DFT results

formula	symmetry	case	theory	remark	substitution energy [eV]
monoclinic B4Ti3	C2/m	Ga replacing B (3-fold site), site fraction 1/20	SOGGA	doubtful: it includes the strain energy of another functional's geometry	3.42